Simulation summary

Calculations on InGaAl4N6 in Pm with DFT (PBE) yield a volume per atom of 11.6 Å³/atom.
Calculations on ordered Bi<sub>2</sub>Se<sub>2.5</sub>Te<sub>0.5</sub> in C2/m, no. 12 with PET-OMat-S+D3(BJ) (machine-learned potential) yield a volume per atom of 29.3 Å³/atom.
With PET-OMat-S (machine-learned potential), we obtain for ordered CoAgSi<sub>1.5</sub>Ge<sub>0.5</sub> in Pm, no. 6 a volume per atom of 14.7 Å³/atom.
Calculations on HgAlInTe<sub>4</sub> in C2, no. 5 with PBEsol+D3 yield a volume per atom of 31.9 Å³/atom.
With SevenNet-l3i5 (machine-learned potential), we obtain for PbMg<sub>2</sub>S<sub>3</sub>O<sub>12</sub> in P6<sub>3</sub>/m, no. 176 a volume per atom of 13.7 Å³/atom.
With MACE-MPA-0 (machine-learned potential), we obtain for Ru<sub>3</sub>Ga<sub>4</sub> in C2/m, no. 12 a volume per atom of 17.8 Å³/atom.
Calculations on Be2BiI in P3m1 with DFT (PBEsol) yield a volume per atom of 25.5 Å³/atom.
Calculations on In<sub>9</sub>AlGa<sub>2</sub>Te<sub>3</sub>Se<sub>9</sub> in P31m, no. 157 with PET-OMAD-S+D3(BJ) (machine-learned potential) yield a volume per atom of 27.7 Å³/atom.